Ni2GaSi (P4/mmm), (110) surface, 3.9 Å film
functional: r²SCAN
density of states within about 0.2 eV of the Fermi level: 0.400 states/eV per atom

(11-20) GaCdSbSe surface (R3m), 15.1-Å-thick slab
functional: PET-OMAD-S (machine-learned potential)
surface energy: 0.40 J/m²

Rh2InSi (P4/mmm), neutral Rh vacancy, 32-atom cell, from the pure elements
functional: OFR2
remark: doubtful: it includes the strain energy of another functional's geometry
formation energy: 1.61 eV

AgSO4 (I-4), nitrogen replacing oxygen, 1-in-16 replacement
functional: vdW-DF2
remark: doubtful: it includes the strain energy of another functional's geometry
substitution energy: 4.05 eV

Co8Ir3Fe3 (Cmmm)
functional: r²SCAN
computed band gap: 0.00 eV

X1-Lu2SiO5, hafnium replacing lutetium (site 2 of 2), 1-in-8 replacement
functional: r²SCAN
net spin moment of the cell: 1 μB

LuLiS2 (R-3m), arsenic replacing sulfur, 1-in-14 replacement
functional: r²SCAN
net spin moment of the cell: 1 μB
largest spin moment on one atom: 0.472 μB

(001) VCsSe2 surface (C2/c), 10.6-Å-thick slab
functional: r2SCAN+rVV10
ionization potential: 3.99 eV

PtZn4Ag4 (Cm)
functional: HISS
remark: doubtful: the cell and its end members may not have kept one structure
energy of mixing from PtZn8 and PtAg8 in the I4/mmm structure: -50.53 meV/atom

(10-11) Sn2Ni3 surface (R-3m), 8.8-Å-thick slab
functional: SevenNet-l3i5 (machine-learned potential)
surface energy: 0.95 J/m²

MnMg2I6, neutral iodine vacancy in a sheet, supercell of 36 atoms
functional: HSE06
ionization potential: 2.97 eV

(10-10) Ga4In2As3Sb3 surface (P31m), 19.1-Å-thick slab
functional: HSE06
ionization potential: 4.86 eV

AlIn3Sc2N6 (P31m)
functional: PBEsol
computed widest gap near the Fermi level: 1.438 eV
computed gap between filled and empty levels: 1.438 eV

(001) VTaSi surface (Pnma), 15.7-Å-thick slab
functional: PBEsol
density of states within about 0.2 eV of the Fermi level: 0.563 states/eV per atom

tetragonal spinel GeCu2O4, iridium replacing copper, 1-in-8 replacement
functional: HSE06
remark: doubtful
computed widest gap near the Fermi level: 1.921 eV

K4ThO4 (C2/m), neutral K vacancy (5-fold site), 27-atom cell
functional: r²SCAN
net spin moment of the cell: 1 μB
largest spin moment on one atom: 0.179 μB

AgPd14Nb (P4/mmm), neutral palladium vacancy (site 3 of 5), 32-atom cell, chemical potentials of the pure elements
functional: BEEF-vdW
remark: doubtful: it includes the strain energy of another functional's geometry
formation energy: 1.16 eV

AuPd2Fe (P4/mmm)
functional: r²SCAN
remark: doubtful: it relaxed to a cell whose proportions differ from the given one's by over 8%
net magnetic moment: 0.98 μB per atom

BiSc2LaO6 (Pmm2), lead replacing bismuth, 1-in-4 replacement
functional: PBEsol
substitution energy: 1.54 eV

Mg3Ag7Ga2 (I4/mmm), neutral Ga vacancy, 24-atom cell
functional: r²SCAN
density of states within about 0.4 eV of the Fermi level: 0.273 states/eV per atom

K3NaH4S4 (P1)
functional: HSE06
reflectance at 589 nm: 5.574 %
refractive index at 589 nm: 1.618
extinction coefficient at 589 nm: 0.000
refractive index at 193 nm: 2.088
extinction coefficient at 193 nm: 0.304

(010) CrU2N3 surface (Immm), 7.4-Å-thick slab
functional: LDA
remark: doubtful
work function: 2.94 eV

Ga6Al2N5As3 (P1), neutral N vacancy (site 1 of 5), 32-atom cell
functional: r²SCAN
mean outward shift of the defect site's first shell of neighbours: -0.009 Å
largest shift of a host atom: 0.871 Å

(001) CuBaSi surface (P213), 9.8-Å-thick slab
functional: HSE06
remark: doubtful: it includes the strain energy of another functional's geometry
surface energy: 0.72 J/m²

Y2ZrPd9 (P4/mmm), neutral Y interstitial, 24-atom cell
functional: HSE06
density of states within about 0.4 eV of the Fermi level: 0.153 states/eV per atom

Rh5V, (010)-oriented slab, about 11 Å thick, with iridium in place of the outermost rhodium
functional: PBEsol
density of states within about 0.2 eV of the Fermi level: 0.989 states/eV per atom

ScRa2SbO6 (Fm-3m), hafnium replacing scandium, 1-in-4 replacement
functional: LDA
substitution energy: 1.16 eV

Bi2BaO4 (R-3m)
functional: rVV10
mean electron effective mass: 2.98 electron masses

PbMnTeO6 (P312), neutral oxygen vacancy, supercell of 27 atoms
functional: PBEsol+DMFT
remark: not the ground state
largest lasting moment of a d shell in the paramagnet: 3.036 μB
largest instantaneous moment of a d shell: 3.238 μB

ilmenite-type NbLiO3, boron replacing lithium, 25% B doping
functional: HSE06
remark: doubtful: the cells may differ in a second way, such as a distortion that only some of them made, so their differences needn't come from the stated change
mean distance from the doped site to its 6 nearest neighbours: 2.107 Å
change in volume per atom: 3.466 %

(100) ThBa2Li2S5 surface (C2/m), 12.0-Å-thick slab
functional: LDA
remark: doubtful: it includes the strain energy of another functional's geometry
surface energy: 0.54 J/m²

(11-20) In3Se surface (R-3m), 7.8-Å-thick slab
functional: r²SCAN
remark: doubtful
density of states within about 0.2 eV of the Fermi level: 0.310 states/eV per atom